First-principles data

Task: estimate the HSE06 hybrid DFT result for interstitial C near the SiO₂ interfaces with the +c and −c polar faces of 4H-SiC (interface model 3) (4.8 Å inside the a-SiO₂ layer from interface 1, the (0001) Si face of 4H-SiC, (1 O, 1 Si) bonding in the +2 charge state, (1 O, 2 Si) in the -2 charge state) (remark: one site in one model; a metastable level; includes a wider rearrangement of the stack; the defect moves or rebonds away from this site; its depth differs with its charge; this method missed its lab check; includes rebonding).
Answer: fixed-geometry +2 → +1 level above the valence-band edge of 4H-SiC 2.65 eV, energy gained by relaxing the defect in charge state +1 from the geometry of charge state +2 1.80 eV and configuration coordinate displacement ΔQ for the +2/+1 transition 17.5 amu^½ Å